Simulation summary

| Crystal | Space group | System | Theory | Remark | Result |
|---|---|---|---|---|---|
| o-hafnium oxide | Pca21 | titanium–yttrium complex (Ti_Hf–Y_Hf), charge 0, spin 1/2, about C1 symmetry, nucleus: Hf with 7 O at 2.03 to 2.25 Å, 2.25 Å from the atom with the most spin | DD-PBE0 on HSE06 geometries | hardly checked against measurements for such a metal; a lower, rearranged state exists; the electron may be partly the host's own; the isotropic part lacks core polarization | Hf-177 isotropic HFCC -9.60 MHz; ¹⁷⁷Hf anisotropic hyperfine parameter b (A∥ = a + 2b) 0.26 MHz |
| the reaction SiHCl3* → SiHCl2* + Cl* on Si-terminated tetragonal MoSi2(112) precovered with 5.6 I per nm² | - | 1.24 nm² cell | r²SCAN+rVV10//rev-vdW-DF2 | the same calculation in rev-vdW-DF2 missed its lab check on clean surfaces' barriers; the surface itself rearranges; the layer rearranges into a higher form than its reference, and a lower one may exist; the barrier may be too high, as the path starts above the reactants' lowest state; the search may have missed a lower arrangement of the layer | reverse Ea relative to isolated adsorbed products 1.52 eV |
| amorphous In-Ga-Zn-O (In:Ga:Zn = 5:1:6) | - | In atom (bonded to 5 O; 2.88 Å from the defect) at an O vacancy holding two H (charge +2; as one H on metal and a hydroxyl; the missing O was bonded to 1 In and 2 Zn; nearest metals Zn at 1.9 Å, Zn at 2.0 Å, In at 2.2 Å, Zn at 2.7 Å and Zn at 3.1 Å) | HSE06 on r²SCAN geometries | such values missed their lab check, which had only other elements; a learned potential made the glass | QCC C_Q for In-115 301 MHz |
| initially bare monoclinic WO3(001), after adsorbing 5.5 HBr per nm² | - | reaction HBr(g) → HBr(surface, split or whole), 1.08 nm² cell | HSE06//r²SCAN+rVV10 | not checked against measurements | mean reaction energy between zero coverage and this coverage -0.48 eV; avg. reaction energy, initial coverage 3.7 nm⁻², final coverage as stated -0.49 eV |